Simulation summary

crystal  space group  system  method  result
ZnGaAlSe4  I-4, No. 82  holes  r²SCAN + SOC  absolute Seebeck coefficient S(T = 300 K) at doping level N = 1e+18 cm⁻³ 552 μV K⁻¹; absolute Seebeck coefficient S(T = 300 K) at doping level N = 1e+19 cm⁻³ 356 μV K⁻¹; absolute Seebeck coefficient S(T = 300 K) at doping level N = 1e+20 cm⁻³ 176 μV K⁻¹; absolute Seebeck coefficient S(T = 300 K) at doping level N = 1e+21 cm⁻³ 67 μV K⁻¹
Ca2ZnSb2  Ibam, No. 72  -  r²SCAN+rVV10  average on-site force constant of Ca 57 N/m; average on-site force constant of Zn 84 N/m; average on-site force constant of Sb 90 N/m
Ca2Pd3Ge  R-3m  Ge 3d5/2 core level  HSE06 hybrid DFT  binding energy relative to the Fermi level 28.71 eV
Sr3GeO5  P-43m, No. 215  -  r2SCAN meta-GGA  frequency of the strongest IR mode 734 cm-1; intensity of the strongest IR band 1512 km/mol; total infrared absorption intensity 4774 km/mol; maximum polar-mode LO frequency ω_LO 779 cm-1